{"compound": "V2OF2", "space_group": "P-3m1", "method": "r2SCAN+rVV10", "ρ_calc [g/cc]": 4.73, "energy relative to competing phases [meV/atom]": 74, "atomisation energy per atom [eV/atom]": 5.58}
{"compound": "YPt", "space_group": "Pm-3m", "method": "DFT (r2SCAN)", "ρ_calc [g/cc]": 11.17, "energy relative to competing phases [meV/atom]": 77, "atomisation energy per atom [eV/atom]": 6.18, "DOS at EF [per eV per atom]": 0.50}
{"compound": "Ag2CuPO4", "space_group": "P21/c", "method": "r2SCAN+rVV10", "mean atomic volume [Å³/atom]": 12.4}
{"compound": "Zr2FeN", "space_group": "P21/m", "system": "double counting: fixed, bands: pbesol, kelvin: 600", "method": "PBEsol+DMFT at 600 K with a fixed double counting, paramagnetic", "DMFT bandgap Eg in the PM phase [eV]": 0.0, "mass enhancement m*/m from DFT+DMFT": 3.05, "γ per formula unit (DMFT) [mJ/(mol K²)]": 33.8, "largest dynamically screened local magnetic moment along a single axis in the paramagnetic phase (DMFT) [μ_B]": 1.55, "largest DMFT instantaneous on-site magnetic moment (z component) [μ_B]": 2.26}